Simulation summary

bilayer of boron phosphide on MoSSe (Se-Mo-S from the bottom) with its upper layer shifted 7/12 of the cell's long diagonal from AbA Ac stacking, sites lettered from the bottom, anions in capitals, strained to a common lattice, AbA Ba is at 1/3 / r²SCAN+rVV10 (remark: not checked against measurements) / energy relative to AbA Ba stacking -17.09 meV per unit cell / distance from the top atomic plane of the lower layer to the bottom atomic plane of the upper layer 3.404 Å / electrostatic potential difference (vacuum above minus vacuum below) -520.5 mV